Computed values

DFT-r2SCAN gives Ag3AuLa2 in Pmm2 (at 3 GPa) a density of states within about 0.2 eV of the Fermi level of 0.799 states/eV per atom.
DFT-PBEsol gives Bi3GaHf2 in P-4m2 (-1.5% isotropic strain within the (001) plane) a density of states within about 0.2 eV of the Fermi level of 0.426 states/eV per atom, an energy relative to the unstrained cell of 5.920 meV/atom and a mean in-plane stress, positive in tension of -2.788 GPa.
MS1 predicts that NbW2TiSi4 in Pmm2 has a density of states within about 0.2 eV of the Fermi level of 0.447 states/eV per atom.
DFT-r2SCAN predicts that CoAlSi in P21/m has a density of states within about 0.2 eV of the Fermi level of 0.446 states/eV per atom.
DFT-PBEsol gives Cr2V in Fd-3m (using the NbCr2 cell parameters) a density of states within about 0.2 eV of the Fermi level of 1.484 states/eV per atom and a largest spin moment on one atom of 0.000 μB.
DFT-HSE06 gives Al6IrSi2 in P-62m a density of states within about 0.2 eV of the Fermi level of 0.158 states/eV per atom.
TPSS gives Lu4NO3 in Pm-3m (remark: doubtful: the cell may not be fully relaxed) a density of states within about 0.2 eV of the Fermi level of 0.257 states/eV per atom.
DFT (LDA) gives Ti3W in Cmcm a density of states within about 0.2 eV of the Fermi level of 1.577 states/eV per atom.
mBEEF gives Ga3ZnSr2 in Pmm2 a density of states within about 0.2 eV of the Fermi level of 0.574 states/eV per atom.
DFT-HSE06 predicts that Pd5Ge in C2/m (using the Ni5Ge cell parameters) has a density of states within about 0.2 eV of the Fermi level of 0.388 states/eV per atom.
DFT-r2SCAN predicts that Ta2Zr2MoP5 in P-6m2 has a density of states within about 0.2 eV of the Fermi level of 0.589 states/eV per atom.
r2SCAN+rVV10 gives CrV5 in P4/mmm (using the Ta5Cr cell parameters) (remark: doubtful) a density of states within about 0.2 eV of the Fermi level of 1.253 states/eV per atom, a spin polarisation near the Fermi level of -16.08 % and a largest spin moment on one atom of 3.333 μB.
DFT-HSE06 predicts that RhCuTe4 in P2/m (+1.6% uniaxial strain along [100]) has a density of states within about 0.2 eV of the Fermi level of 0.213 states/eV per atom.
DFT-PBEsol gives CdAg5Sr in I-4m2 (using the SrAg5In cell parameters) a density of states within about 0.2 eV of the Fermi level of 0.411 states/eV per atom.
DFT-HSE06 predicts that Al4Pt in R-3m has a density of states within about 0.2 eV of the Fermi level of 0.321 states/eV per atom.
BEEF-vdW gives TiRuAuPt in Pmmm (on the lattice of TiRuIrPt) a density of states within about 0.2 eV of the Fermi level of 0.720 states/eV per atom and a mean Fermi velocity of 3.207 10⁵ m/s.
DFT-r2SCAN gives Au2Ni3Y in P6/mmm (using the YNi3Cu2 cell parameters) a density of states within about 0.2 eV of the Fermi level of 0.725 states/eV per atom, a spin polarisation near the Fermi level of -41.32 % and a largest spin moment on one atom of 0.185 μB.
DFT-HSE06 predicts that CuCdSr2 in R3m has a density of states within about 0.2 eV of the Fermi level of 0.608 states/eV per atom and a mean Fermi velocity of 5.731 10⁵ m/s.
DFT-PBEsol predicts that GaIn2Zr in I4/mmm (at 1 GPa) has a density of states within about 0.2 eV of the Fermi level of 0.296 states/eV per atom and a mean Fermi velocity of 7.288 10⁵ m/s.
SG4 predicts that V2NiCu in P4/mmm has a density of states within about 0.2 eV of the Fermi level of 0.991 states/eV per atom and a mean Fermi velocity of 3.330 10⁵ m/s.
DFT-HSE06 predicts that Cu8PtNi in P4/m (+1.6% isotropic strain within the (001) plane) (remark: doubtful) has a density of states within about 0.2 eV of the Fermi level of 0.285 states/eV per atom.
DFT-HSE06 predicts that SrCa2Ga in P4/mmm has a density of states within about 0.2 eV of the Fermi level of 0.729 states/eV per atom, a shear modulus (Hill average) of 14.80 GPa, a Young's modulus (Hill average) of 35.93 GPa, an elastic constant C11 of 43.67 GPa, an elastic constant C12 of 7.45 GPa and an elastic constant C13 of 13.50 GPa.
DFT-PBEsol gives AlAuTa in P-62m a density of states within about 0.2 eV of the Fermi level of 0.664 states/eV per atom, a shear modulus (Hill average) of 49.67 GPa, a Young's modulus (Hill average) of 136.5 GPa, an elastic constant C11 of 235.4 GPa, an elastic constant C12 of 174.8 GPa and an elastic constant C13 of 141.8 GPa.
optB86b-vdW gives Nb8Sn in Fmmm a density of states within about 0.2 eV of the Fermi level of 1.063 states/eV per atom.